crystal & space group & functional & result \\
\hline
Co3Ni2 & R-3m & r2SCAN & field gradient Vzz (Ni) 0.00 ×10²¹ V/m² \\
Sr5SiO4Br6 & C2/c & r2SCAN & field gradient Vzz (Si) -1.44 ×10²¹ V/m²; field gradient's asymmetry (Si) 0.02 \\
Rb4AgI5 & I4 & r2SCAN+rVV10 & field gradient Vzz (Rb) -1.76 ×10²¹ V/m²; field gradient's asymmetry (Rb) 0.83; quadrupole coupling size (Rb) 5.69 MHz; highest NQR line (Rb) 3.16 MHz; field gradient Vzz (Ag) -0.22 ×10²¹ V/m²; field gradient's asymmetry (Ag) 0.00 \\
C$_{16}$H$_{14}$F$_3$N$_5$O & P2$_1$ & r2SCAN+rVV10 & field gradient Vzz (O) 16.1 ×10²¹ V/m²; field gradient's asymmetry (O) 0.96; quadrupole coupling size (O) 9.97 MHz; highest NQR line (O) 2.66 MHz \\
NpCl3F & C2/m & r2SCAN+rVV10 & field gradient Vzz (F) 3.57 ×10²¹ V/m²; field gradient's asymmetry (F) 0.33 \\
Cu$_2$AsSe$_4$ & P$\bar{4}$2m & r2SCAN & field gradient Vzz (Cu) 1.61 ×10²¹ V/m²; field gradient's asymmetry (Cu) 0.64; quadrupole coupling size (Cu) 8.54 MHz; highest NQR line (Cu) 4.55 MHz; field gradient Vzz (As) -2.04 ×10²¹ V/m²; field gradient's asymmetry (As) 0.00 \\
BePH$_3$ & C2 & r2SCAN+rVV10 & field gradient Vzz (Be) 0.35 ×10²¹ V/m²; field gradient's asymmetry (Be) 0.65; quadrupole coupling size (Be) 0.447 MHz; highest NQR line (Be) 0.239 MHz; field gradient Vzz (P) -9.25 ×10²¹ V/m²; field gradient's asymmetry (P) 0.84 \\
BGO (bismuth germanate) & - & r2SCAN & field gradient Vzz (Bi) -43.6 ×10²¹ V/m²; field gradient's asymmetry (Bi) 0.00; quadrupole coupling size (Bi) 445 MHz; highest NQR line (Bi) 74.2 MHz; field gradient Vzz (Ge) 2.48 ×10²¹ V/m²; field gradient's asymmetry (Ge) 0.00 \\
Hf4GeAs7 & Pm & r2SCAN & field gradient Vzz (Ge) -20.4 ×10²¹ V/m²; field gradient's asymmetry (Ge) 0.02; quadrupole coupling size (Ge) 96.6 MHz; highest NQR line (Ge) 16.1 MHz \\
ordered PdSn$_{0.5}$Ge$_{0.5}$ & Pmc2$_1$ & r2SCAN & field gradient Vzz (Sn) -8.61 ×10²¹ V/m²; field gradient's asymmetry (Sn) 0.34; field gradient Vzz (Ge) 8.39 ×10²¹ V/m²; field gradient's asymmetry (Ge) 0.82; quadrupole coupling size (Ge) 39.8 MHz; highest NQR line (Ge) 6.25 MHz \\
La$_4$N$_2$S$_3$ & C2/m & r2SCAN+rVV10 & field gradient Vzz (N) -1.71 ×10²¹ V/m²; field gradient's asymmetry (N) 0.25; quadrupole coupling size (N) 0.844 MHz; highest NQR line (N) 0.686 MHz \\
cesium barium vanadium sulfide CsBaVS$_4$ & Pnma & r2SCAN+rVV10 & field gradient Vzz (Cs) 3.95 ×10²¹ V/m²; field gradient's asymmetry (Cs) 0.07; quadrupole coupling size (Cs) 0.328 MHz; highest NQR line (Cs) 0.070 MHz; field gradient Vzz (Ba) -6.53 ×10²¹ V/m²; field gradient's asymmetry (Ba) 0.76 \\
SnV$_4$C$_2$Sb & P$\bar{6}$m2 & r2SCAN & field gradient Vzz (Sn) -28.3 ×10²¹ V/m²; field gradient's asymmetry (Sn) 0.00; field gradient Vzz (C) 0.19 ×10²¹ V/m²; field gradient's asymmetry (C) 0.00; field gradient Vzz (Sb) -25.7 ×10²¹ V/m²; field gradient's asymmetry (Sb) 0.00 \\
Rb2HgPdCl6 & I4/mmm & r2SCAN+rVV10 & field gradient Vzz (Rb) -0.23 ×10²¹ V/m²; field gradient's asymmetry (Rb) 0.00; quadrupole coupling size (Rb) 0.730 MHz; highest NQR line (Rb) 0.365 MHz \\
rubidium indium iodide RbIn$_5$I$_6$ & C2/m & r2SCAN+rVV10 & field gradient Vzz (Rb) -0.58 ×10²¹ V/m²; field gradient's asymmetry (Rb) 0.35; quadrupole coupling size (Rb) 1.87 MHz; highest NQR line (Rb) 0.955 MHz \\
Y3MgRhIr2Sn2 & Amm2 & r2SCAN & field gradient Vzz (Sn) 4.42 ×10²¹ V/m²; field gradient's asymmetry (Sn) 0.07 \\